First-principles data

Q: What does r2SCAN+rVV10 give for antimony adatom on free-standing single-layer 1T-ZrSe2 (remark: such values missed their lab check)?
A: The ε(+2/+1) − Ev is 0.05 eV, the Ec − ε(+2/+1) is 0.79 eV, the charge-state transition energy E(+2/+1) on the absolute vacuum scale is -5.94 eV, the ε(+1/0) − Ev is 0.67 eV, the Ec − ε(+1/0) is 0.17 eV and the charge-state transition energy E(+1/0) on the absolute vacuum scale is -5.32 eV.